DFT results

| formula | case | theory | remark | result |
|---|---|---|---|---|
| TaF₅ + CH₃SH → Ta(CH₃S)F₄ + HF (gas-phase protonolysis) | - | r2SCAN-D4//ωB97X-D3(BJ) | the same calculation in ωB97M-V missed its lab check on transition metals' reaction enthalpies | enthalpy of reaction at 298 K 65.3 kJ mol⁻¹ |
| amorphous In-Ga oxide (In:Ga = 2:1) | In atom (neighbours O at 2.11, 2.14, 2.22, 2.25, 2.28 and 2.29 Å; nearest metal Ga at 3.14 Å; 2.23 Å from the defect) at an O vacancy (charge +2; the missing O was bonded to 2 In and 1 Ga; nearest metals In at 2.2 Å, In at 2.2 Å, Ga at 2.9 Å, In at 3.1 Å and Ga at 3.2 Å) | HSE06 on r2SCAN geometries | such values missed their lab check, which had only other elements; a learned potential made the glass | ¹¹⁵In quadrupolar coupling constant C_Q 199 MHz; EFG asymmetry parameter η 0.73 |